Simulation summary

formula	space group	case	method	remark	result
SiO2	P3121	mode I cleavage on (01-11), α-quartz structure, cut between atomic planes 0.94 Å apart, with O outermost on both sides	r²SCAN	not checked against measurements; the indices depend on the axes' setting, which may be turned 180° about c from the usual one	rigid work of separation (both faces together, unrelaxed) 5.83 J/m²; peak traction (in rigid separation) 45.4 GPa; opening at the peak traction 0.45 Å; rigid work of separation per broken bond 6.15 eV
clean Rh(111) surface	-	C atom (bonded to 3 H and C; one of 3 alike) of intact adsorbed tBuNH2, coverage 1.01 per nm²	r2SCAN+rVV10	-	shortest bond length C-H 1.09 Å; longest bond length C-H 1.10 Å; bond length C-C 1.52 Å; height above the adsorbate-free surface's top heavy atom 3.2 Å